Calculated properties

Compound & Symmetry & Theory & Convex hull distance ΔE_hull [meV atom⁻¹] & E_coh [eV/atom] & Density [g/cc] & Energy of formation including the spin-orbit interaction [eV/atom] \\
\hline
K2PbSnO4 (potassium lead tin oxide) & Pmn2_1, #31 & DFT-r2SCAN & 70 & 3.98 & 4.84 & -1.560 \\